Calculated properties

Formula & System & Functional & Remark & log10 of the defect diffusion coefficient in cm²/s for charge state +1 at 100 °C & log10 of the defect diffusion coefficient in cm²/s for charge state +1 at 200 °C & log10 of the defect diffusion coefficient in cm²/s for charge state +1 at 300 °C & log10 of the defect diffusion coefficient in cm²/s for charge state +1 at 400 °C \\
\hline
hydrogen interstitial in melt-quenched amorphous InGaZnO$_4$ (3 K/ps) & 168-atom model no. 4 & r²SCAN + transition-state theory & a learned potential made the glass; the activation energy is too high, to judge by measurements & -17.5 & -14.1 & -11.8 & -10.2 \\
hydrogen interstitial defect in a-In-Ga-O, In/Ga = 1/5 & 180-atom model no. 4 & HISS + transition-state theory with r²SCAN prefactors & a learned potential made the glass; the activation energy is too high, to judge by measurements & -20.4 & -16.3 & -13.6 & -11.8 \\